At the ωB97X-D3(BJ) level, the gas-phase ligand exchange SiH(N(CH3)2)3 + Zn(C2H5)2 → SiH(CH2CH3)(N(CH3)2)2 + Zn(N(CH3)2)(C2H5) shows a ΔS of reaction at 1 bar and 298 K of 20.3 J/(mol K) and a zero-point vibrational energy contribution to the heat of reaction of -0.4 kJ mol⁻¹.

According to rev-vdW-DF2, CH2CHCC* dissociation to CHCHCC* and H* on C54-phase TiSi2(131) with mixed Si/Ti termination (indexed with a < b < c) (remark: this method missed its lab check) has an activation energy from the adsorbed reactant of 0.62 eV.

According to DD-PBE0 on HSE06 geometries, a phosphorus–lanthanum defect pair (P_Si–La_Hf) in hafnon (hafnium(IV) silicate) (q = -1, S = 1/2, approximately C1 symmetry) (remark: this charge is never the stable one) has an integrated spin density summed over all Hf sites of 0.03 electrons, an integrated spin density summed over all La sites of 0.00 electrons, an integrated spin density summed over all O sites of 0.47 electrons, an integrated spin density summed over all P sites of 0.49 electrons and an integrated spin density summed over all Si sites of 0.01 electrons.

According to r2SCAN molecular dynamics, one impact of a neutral 25 eV Ar atom on p(2×1)-O/Mo(110) with O at 0.5 ML in 3-fold hollow sites (along the surface normal, aimed 0.1 Å off the outermost atom (O), line of flight 0.10 Å from O located 1.1 Å above the top and 1.65 Å from Mo at the top, substrate at 0 K, depths positive below the host's highest atom, negative above) (remark: one trajectory, not a mean) has a depth of the incident particle at 1.2 fs of -4.44 Å, a depth of the incident particle at 7.1 fs of -3.79 Å, a depth of the incident particle at 13.1 fs of -3.14 Å, a depth of the incident particle at 19.6 fs of -2.50 Å, a depth of the incident particle at 24.6 fs of -2.15 Å and a depth of the incident particle at 32.8 fs of -1.84 Å.